DFT results

- amorphous InGaZnO4 of low density (5.24 g/cm³), O atom (bonded to 3 In and 1 Ga; to 3 In without the defect; 2.98 Å from the defect) at an O vacancy holding one H (charge -1; as H on metal; the missing O was bonded to 2 In and 1 Zn; nearest metals In at 1.5 Å, In at 1.8 Å, Zn at 2.1 Å, Ga at 3.3 Å and Zn at 3.5 Å): DFT (r2SCAN) (remark: such values missed their lab check; a learned potential made the glass; it may ionize in a larger cell; metals trap two of the electrons, and in HSE06 such forms are almost never as stable as charge +1) ¹⁷O C_Q 1.74 MHz, quadrupolar asymmetry parameter ηQ 0.60
- amorphous In-Ga oxide (In:Ga = 1:5), O atom (bonded to 3 Ga; 2.36 Å from the defect) at an O vacancy (charge +2; the missing O was bonded to 1 In and 2 Ga; nearest metals In at 1.9 Å, Ga at 2.0 Å, Ga at 2.6 Å, Ga at 2.7 Å and In at 3.3 Å): HSE06 on r2SCAN geometries (remark: such values missed their lab check; a learned potential made the glass; includes a lasting rearrangement of the glass) ¹⁷O C_Q 7.05 MHz
- a-In–Ga–Zn–O with cation ratio In:Ga:Zn = 1:2:1, O atom (bonded to 1 In, 2 Ga and 1 Zn at 1.94 to 2.27 Å), defect-free quenched configuration #7: DFT (r2SCAN) (remark: such values missed their lab check; a learned potential made the glass) ¹⁷O C_Q 1.23 MHz, quadrupolar asymmetry parameter ηQ 0.09
- amorphous In-Ga-Zn oxide (In:Ga:Zn = 2:3:1), O atom (bonded to 2 In and 1 Ga; to 3 In and 1 Ga without the defect; 2.51 Å from the defect) at interstitial H (charge -1; as a hydroxyl; nearest metals Ga at 2.4 Å, Ga at 2.5 Å, In at 2.6 Å, Ga at 2.7 Å and In at 2.9 Å): LAK on r2SCAN geometries (remark: such values missed their lab check; a learned potential made the glass; it may ionize in a larger cell; metals trap two of the electrons, and in HSE06 such forms are almost never as stable as charge +1) ¹⁷O C_Q 4.95 MHz
- a-In–Ga–Zn–O with cation ratio In:Ga:Zn = 1:1:2, O atom (bonded to 1 In, 2 Ga and 1 Zn; 3.09 Å from the defect) at interstitial H (charge -1; as H on metal; nearest metals Ga at 1.7 Å, Zn at 2.2 Å, In at 2.2 Å, Zn at 2.8 Å and In at 3.1 Å): DFT (r2SCAN) (remark: such values missed their lab check; a learned potential made the glass; usually not the lowest form at this charge) ¹⁷O C_Q 1.29 MHz, quadrupolar asymmetry parameter ηQ 0.74
- amorphous gallium-zinc oxide (1:5 Ga:Zn), O atom (bonded to 1 Ga and 3 Zn; 2.90 Å from the defect) at an O vacancy (charge +2; the missing O was bonded to 2 Ga and 1 Zn; nearest metals Ga at 2.1 Å, Zn at 2.6 Å, Zn at 3.0 Å, Ga at 3.3 Å and Zn at 3.4 Å): LAK on r2SCAN geometries (remark: such values missed their lab check; a learned potential made the glass; the sign means little, as η is near 1) ¹⁷O C_Q -2.85 MHz
- amorphous indium-zinc oxide (5:1 In:Zn), O atom (bonded to 3 In at 2.03 to 2.12 Å), defect-free quenched configuration #7: HSE06 on r2SCAN geometries (remark: such values missed their lab check; a learned potential made the glass) ¹⁷O C_Q 5.09 MHz
- amorphous gallium-zinc oxide (5:1 Ga:Zn), O atom (bonded to 2 Ga and 1 Zn at 1.81 to 2.27 Å), defect-free quenched configuration #6: DFT (r2SCAN) (remark: such values missed their lab check; a learned potential made the glass; the sign means little, as η is near 1) ¹⁷O C_Q -3.71 MHz, quadrupolar asymmetry parameter ηQ 0.90